Calculated properties

compound	space group	case	theory	remark	result
AlMgSi	Pnma	single-crystalline, (110) top surface, in-plane current with I ⟂ [1-10], specularity parameter p = 0 at all surfaces	r2SCAN + a Boltzmann size-effect model	not checked against measurements; its bulk resistivity comes from a calculation that missed its lab check	square-wire resistivity at 295 K and 5 nm linewidth 34.6 μΩ·cm; square-wire resistivity at 295 K and 10 nm linewidth 23.1 μΩ·cm; square-wire resistivity at 295 K and 20 nm linewidth 16.8 μΩ·cm
reactant complex (RC) of the protolysis ScBr3(g) + HCl(g) → ScBr2Cl(g) + HBr(g)	-	spin-zero state	ωB97M-V//ωB97X-D3(BJ)	not checked against measurements	H(298 K) − ΣH(free reactants, 298 K) -58.4 kJ/mol
loss of one H atom from adsorbed CH2OH to the surface, forming HCHO* and H*, on Si-terminated MoSi2(112) in the tetragonal phase	-	-	RPBE//rev-vdW-DF2	not checked against measurements	reaction energy relative to isolated adsorbed species, without coadsorbate interactions -0.43 eV
SrMgPt	Pnma	r2SCAN structure, axes b < a < c	r2SCAN with spin–orbit coupling	-	specific Sharvin conductance, (001) plane 0.274 ×10¹⁵ S/m²; specific Sharvin conductance, (100) plane 0.255 ×10¹⁵ S/m²; specific Sharvin conductance, (010) plane 0.290 ×10¹⁵ S/m²; specific Sharvin conductance, (110) plane 0.307 ×10¹⁵ S/m²; specific Sharvin conductance, (101) plane 0.263 ×10¹⁵ S/m²; specific Sharvin conductance, (011) plane 0.296 ×10¹⁵ S/m²
amorphous mixed oxide of indium, gallium and zinc in the atomic proportions 1:3:6	-	O atom (neighbours Ga at 1.85 Å (which has 4 O), Zn at 1.97 Å (5 O), Zn at 1.99 Å (4 O), Zn at 2.19 Å (5 O); 2.39 Å from the defect) at interstitial H (charge 0; as H on metal; nearest metals Zn at 1.8 Å, Zn at 2.4 Å, Ga at 2.7 Å, Ga at 2.8 Å and In at 3.3 Å)	LAK on r2SCAN geometries	a learned potential made the glass; the structure isn't a minimum in HSE06; this form is never the stable one in HSE06	s contribution to the local spin moment in the PAW sphere 0.006 electrons; p component of the local spin magnetization in the PAW sphere 0.099 electrons
Ir	Fm-3m	self-supporting film (orientation (100), thickness 0.19 nm), 1 monolayer	PBEsol on rescaled r2SCAN geometries	the relaxation wasn't fully converged; functionals differ widely on its moments	highest atom-resolved magnetic moment 0.40 μB; sum of local magnetic moments per 1-atom cell 0.40 μB
amorphous mixed oxide of indium, gallium and zinc in the atomic proportions 2:1:3	-	O atom (bonded to 2 In and 2 Zn; 2.43 Å from the defect) at interstitial H (charge +1; as a hydroxyl; nearest metals Zn at 2.5 Å, In at 2.7 Å, In at 2.7 Å, In at 2.7 Å and Zn at 2.9 Å)	HSE06 on r2SCAN geometries	such values missed their lab check; a learned potential made the glass; includes a lasting rearrangement of the glass	¹⁷O C_Q 3.01 MHz
CH3CCHC(CH3)O(ads) on NiAl(110) with Al/Ni termination	-	-	rev-vdW-DF2	this method missed its lab check	ΔE_form with CH4, H2O and H2 gases as the energy reference 4.67 eV
tetragonal (P42/nmc) ZrO2:Y with Y at a cation-site fraction of 12.5% and compensating V_O at an O-site fraction of 3.12%	-	in-plane cell vectors of the polar phase's (111) plane scaled by 0% biaxial strain, own orientation of lowest energy, one special quasi-random Zr28Y4O62 cell	HSE06 on r2SCAN+rVV10 geometries	not checked against measurements; the tetragonal cell is distorted, and is tetragonal only on average	calculated energy gap (counting any defect levels) 5.5 eV
exposed (100) plane of delta-phase ZnCl2	-	vacancy left by removing a top Zn atom (originally bonded to 4 Cl) and 2 Cl, 1.82 nm² slab cell	rev-vdW-DF2//r2SCAN+rVV10	not checked against measurements	change in energy once the other metal atoms can change sites -0.72 eV
(1,5-cyclooctadiene)dimethylplatinum adsorbed on α-cristobalite SiO2(101) with 4.9 single silanols per nm²	-	intact molecule, surface coverage 0.61 nm^-2	ωB97M-V//r2SCAN+rVV10	the same calculation in r2SCAN+rVV10 missed its lab check	electronic adsorption energy ΔE_ads, exothermic negative -0.97 eV
amorphous mixed oxide of indium, gallium and zinc in the atomic proportions 5:1:3	-	O atom (bonded to 3 In; 3.00 Å from the defect) at an O vacancy (charge +2; the missing O was bonded to 3 In; nearest metals In at 2.3 Å, In at 2.6 Å, In at 2.6 Å, Zn at 2.9 Å and In at 2.9 Å)	LAK on r2SCAN geometries	such values missed their lab check; a learned potential made the glass	¹⁷O C_Q 3.31 MHz